Task: estimate the HISS+SOC result for a free-standing 2D crystal of β-As2Te3 (No. 166) (layer number N = 1).
Answer: calculated band gap 0.97 eV
Measurements on bulk As2Te3 (amorphous) find an optical gap of 0.87 eV.

Q: What does HSE06+D3 give for a free-standing 2D crystal of NaH3O2 (No. 61) (2L)?
A: The ionization potential is 6.63 eV.

Q: What does DFT (LDA) give for a free-standing 2D crystal of lizardite (Mg3H4Si2O9) (No. 157) (layer number N = 1)?
A: The formation energy is -2.52 eV per atom.

Q: What does PBEsol+D3 give for CsNa5Bi2 (P3m1)?
A: The calculated gap between filled and empty levels is 0.000 eV.

Q: What does hybrid DFT (HSE06) give for a (010) slab of RuCo2Ni2Al5 (No. 38) (thickness t = 6.0 Å)?
A: The net magnetic moment is 0.32 μB per atom.

Task: estimate the DFT (r2SCAN) result for Pb substituting for Sb (7-fold site) in Ba5Sb4 (P21/c) (1 in 16) (remark: doubtful: differences from other cells or methods may come from unequal k-meshes, smearings or other settings).
Answer: largest spin moment on one atom 0.417 μB

Task: estimate the SevenNet-0 (machine-learned potential) result for the H_O defect in PbFCl-type EuOCl (No. 129) (sublattice concentration 1/8).
Answer: substitution energy 1.99 eV

Q: What does DFT (PBEsol) give for the Tl_In defect in K2NaInBr4 (No. 10) (sublattice concentration 1/4)?
A: The substitution energy is -0.42 eV.

Q: What does hybrid DFT (HSE06) give for a (11-20) slab of CaAl2Si2-type BaMg2As2 (No. 164) (thickness t = 11.2 Å)?
A: The surface energy is 0.72 J/m².

Task: estimate the PBEsol+DMFT result for the (010) surface of MnBiO4 (Cmmm) (13.5 Å film).
Answer: largest lasting moment of a d shell in the paramagnet 3.048 μB and largest instantaneous moment of a d shell 3.216 μB

Q: What does hybrid DFT (HSE06) give for a (11-20) slab of Sr2CN2F2 (No. 164) (thickness t = 10.0 Å)?
A: The ionization potential is 4.63 eV.

Task: estimate the DFT (r2SCAN) result for Sc2Au2Zn3 (No. 12).
Answer: formation energy -0.58 eV per atom

Q: What does DFT (r2SCAN) give for V2Mn3CoSi2 (No. 160)?
A: The lattice constant a is 3.958 Å, the lattice constant c is 19.38 Å, the density is 7.232 g/cm³, the mean distance to the nearest neighbour is 2.397 Å and the shortest distance between two atoms is 2.359 Å.

Q: What does DFT (PBEsol) give for the neutral V_P defect (site 3 of 3) in Ga7P3As2Sb2 (No. 8) (periodic cell with 42 atoms)?
A: The mean outward shift of the defect site's first shell of neighbours is -0.214 Å and the largest shift of a host atom is 0.518 Å.

Q: What does SG4 give for Ca2Zr3O8 (C2/m)?
A: The mean electron effective mass is 1.08 electron masses.

Q: What does WC give for the P_Si defect (site 4 of 5) in Mo2Si5C7 (No. 160) (dopant: P, 20%)?
A: The density of states within about 0.4 eV of the Fermi level is 0.280 states/eV per atom.

Q: What does DFT (r2SCAN) give for the (11-20) surface of LaZnSi (P63/mmc) (4.2 Å film)?
A: The mean distance to the nearest neighbour is 2.621 Å, the distance between the film's outermost nuclei is 2.300 Å and the shortest distance between two atoms is 2.363 Å.

Task: estimate the DFT (PBEsol) result for RuCo4Rh4 (No. 8).
Answer: formation energy 0.09 eV per atom

Q: What does vdW-DF2 give for a (100) slab of HfCu4Zn4 (No. 139) (thickness t = 4.2 Å) (remark: doubtful)?
A: The density of states within about 0.2 eV of the Fermi level is 0.400 states/eV per atom.

Task: estimate the MEAM (force field) result for Mn3Fe5 (No. 166) (remark: not the ground state).
Answer: volume 12.0 Å³ per atom

Task: estimate the DFT (r2SCAN) result for the Pt_Fe defect in MnFe2Si (No. 225) (sublattice concentration 1/16) (remark: doubtful: it includes the strain energy of another functional's geometry).
Answer: substitution energy -0.60 eV

Q: What does DFT (PBEsol) give for ordered Ta2W0.5Mo0.5 (No. 123)?
A: The lowest optical phonon at the zone centre (negative if imaginary) is 47.55 cm⁻¹.

Task: estimate the hybrid DFT (HSE06) result for NbCo3C4 (No. 221).
Answer: density of states within about 0.4 eV of the Fermi level 0.310 states/eV per atom, shear modulus (Hill average) 160.7 GPa, Young's modulus (Hill average) 406.8 GPa, Poisson's ratio (Hill average) 0.266, longitudinal speed of sound in a polycrystal 8.212 km/s and transverse speed of sound in a polycrystal 4.639 km/s

Q: What does hybrid DFT (HSE06) give for the C_N defect in La2ZnN2 (No. 139) (sublattice concentration 1/10) (remark: doubtful: it includes the strain energy of another functional's geometry)?
A: The substitution energy is 2.07 eV.

Q: What does r2SCAN+rVV10 give for Sn5Te6 (No. 12)?
A: The density of states within about 0.4 eV of the Fermi level is 0.482 states/eV per atom.

Q: What does DFT (LDA) give for NbPtGe (Pnma)?
A: The density of states within about 0.4 eV of the Fermi level is 0.612 states/eV per atom.

Task: estimate the hybrid DFT (HSE06) result for a (110) slab of LaPt (No. 225) (thickness t = 4.2 Å).
Answer: density of states within about 0.2 eV of the Fermi level 0.732 states/eV per atom

Q: What does hybrid DFT (HSE06) give for a (001) slab of CsAuTe (No. 51) (thickness t = 14.5 Å)?
A: The calculated smallest direct gap is 1.870 eV.

Task: estimate the r2SCAN+rVV10 result for a (10-10) slab of Rh2Co (No. 164) (thickness t = 4.6 Å).
Answer: density of states within about 0.2 eV of the Fermi level 1.133 states/eV per atom, spin polarisation near the Fermi level -18.61 % and largest spin moment on one atom 2.200 μB

Task: estimate the r2SCAN+SOC result for the neutral V_Cs defect in Cs2NaMnH6 (No. 164) (periodic cell with 30 atoms).
Answer: net spin moment of the cell 7 μB, largest spin moment on one atom 2.469 μB and largest orbital moment on one atom, in size 0.012 μB

Task: estimate the DFT (PBEsol) result for a (001) slab of Ta3WRu2 (No. 74) (thickness t = 13.4 Å).
Answer: work function 4.83 eV

Task: estimate the DFT (r2SCAN) result for LaHO2 (No. 11).
Answer: volume 13.4 Å³ per atom